DFT results

formula & system & functional & remark & axial ⁶³Cu hyperfine coupling b (A∥ = a + 2b) [MHz] \\
\hline
baddeleyite-type hafnium dioxide & pair made of nitrogen incorporated on the oxygen sublattice and a copper interstitial defect, charge +1, spin 1/2, on the O site with 3 Hf at a mean 2.08 Å, about C1 symmetry, nucleus: Cu with 1 N at 1.90 Å, 3 O at 1.94 to 1.95 Å and 2 Hf at 2.52 to 2.54 Å, part of the defect and with the most spin & PBEsol on HSE06 geometries & transition-metal guests' couplings missed their lab check; the orbital term is left out, and may be large & -180 \\